ωB97M-V/SMD//B3LYP-D4 with no outer waters gives aqueous [MoOCl2(H2O)3] (distorted octahedral, singlet) a Wiberg index for the molybdenum–chlorine bond of 0.50, a Mo–O(oxo) Wiberg bond order of 2.01, a lowest Wiberg index between molybdenum and an aqua ligand of 0.17 and a WBI_max(Mo–OH₂) of 0.36.
ωB97M-V/SMD//B3LYP-D4 with no outer waters predicts that [MoOCl(OH)3(H2O)]− in water (distorted octahedral, doublet) has a Wiberg index for the molybdenum–chlorine bond of 0.51, a Mo–O(oxo) Wiberg bond order of 1.81, a WBI_min(Mo–OH) of 0.65, a largest Wiberg index between molybdenum and any coordinated OH⁻ of 0.69 and a WBI for the Mo–O_water bond of 0.11.
ωB97M-V/SMD//B3LYP-D4 with no outer waters gives [MoCl(OH)4(H2O)]− in water (distorted octahedral, triplet) a Wiberg index for the molybdenum–chlorine bond of 0.45, a WBI_min(Mo–OH) of 0.60, a largest Wiberg index between molybdenum and any coordinated OH⁻ of 0.82 and a WBI for the Mo–O_water bond of 0.21.
ωB97M-V/SMD//B3LYP-D4 with no outer waters predicts that [MoOCl(OH)2(H2O)2] in water (distorted octahedral, doublet) has a Wiberg index for the molybdenum–chlorine bond of 0.56, a Mo–O(oxo) Wiberg bond order of 1.89, a WBI_min(Mo–OH) of 0.73, a largest Wiberg index between molybdenum and any coordinated OH⁻ of 0.78, a lowest Wiberg index between molybdenum and an aqua ligand of 0.17 and a WBI_max(Mo–OH₂) of 0.28.